Computed values

zinc-blende CdS [F-43m], +1% uniaxial strain along [110] | Stillinger-Weber (force field) | total energy per atom referenced to zero strain 0.799 meV atom⁻¹ | uniaxial tensile stress (negative in compression) 1.027 GPa
orthorhombic Fe₁₄CoCd [#65], +1.2% biaxial strain in the (001) plane | DFT (r2SCAN) (remark: doubtful) | total energy per atom referenced to zero strain 3.130 meV atom⁻¹
Sc3Ni2Cu [P-3m1], -2.4% biaxial strain in the (0001) plane | PET-OMAD-S (machine-learned potential) | total energy per atom referenced to zero strain 11.62 meV atom⁻¹ | ⟨σ_∥⟩ (tension positive) -5.076 GPa
2H-GaAs, +3% biaxial strain in the (11-20) plane, other dimensions held | GFN1-xTB (tight binding) | total energy per atom referenced to zero strain 16.98 meV atom⁻¹ | ⟨σ_∥⟩ (tension positive) 3.523 GPa